Computed values

gas-phase ion-pair formation e⁻ + Ge(Me-amd)2 → Ge(Me-amd)⁺ + Me-amd⁻ + e⁻, Me-amd: N,N'-dimethylacetamidinato by PBE0-D3(BJ)//ωB97X-D3(BJ) (remark: not checked against measurements) -> thermodynamic threshold energy at 0 K 7.11 eV
gas-phase dissociative electron attachment e⁻ + Se(NH2)(NHtBu) → Se(NH2) + NHtBu⁻ by ωB97M-V//ωB97X-D3(BJ) (remark: not checked against measurements) -> thermodynamic threshold energy at 0 K 1.42 eV
gas-phase dissociative electron attachment e⁻ + BMe2(CH2SiMe3) → BMe2 + CH2SiMe3⁻ by r2SCAN-D4//ωB97X-D3(BJ) (remark: not checked against measurements) -> thermodynamic threshold energy at 0 K 3.48 eV
the gas-phase dissociative electron attachment e⁻ + WCl4(OiPr)2 → WCl4(OiPr)⁻ + OiPr by ωB97M-V//ωB97X-D3(BJ) (remark: not checked against measurements; far from the other functionals) -> thermodynamic threshold energy at 0 K -0.13 eV